HoNi4Au (F-43m) by r2SCAN -> colour CIELAB (L*) 84, colour CIELAB (a*) -2, colour CIELAB (b*) 7, colour CIELAB (C*) 7
NiCu4Au2 (I4/mmm) by r2SCAN -> colour CIELAB (L*) 84, colour CIELAB (a*) -1, colour CIELAB (b*) 2, colour CIELAB (C*) 2